Calculations on a germanium-site vacancy next to germanium-site silicon (VGe–SiGe) in rutile GeO₂ [P4₂/mnm, No. 136] (charge -3, spin 1/2, about C1 symmetry, nucleus: Ge with 6 O at 1.85 to 1.96 Å, 3.66 Å from the atom with the most spin) with PBEsol on HSE06 geometries (remark: the isotropic part lacks core polarization) yield an isotropic hyperfine coupling A_iso of the ⁷³Ge nucleus of 1.83 MHz and an anisotropic ⁷³Ge hyperfine coupling constant b (A∥ = a + 2b) of -0.03 MHz.
Calculations on Co on Ge's site in diamond-cubic Ge [Fd-3m] (at the measured lattice, charge -2, spin 3/2, about Td symmetry, nucleus: Ge with 4 Ge at 2.44 to 2.46 Å, 3.97 Å from the atom with the most spin, mean of 12 alike) with DD-PBE0 on HSE06 geometries (remark: the isotropic part lacks core polarization) yield an isotropic hyperfine coupling A_iso of the ⁷³Ge nucleus of -4.92 MHz and an anisotropic ⁷³Ge hyperfine coupling constant b (A∥ = a + 2b) of -0.29 MHz.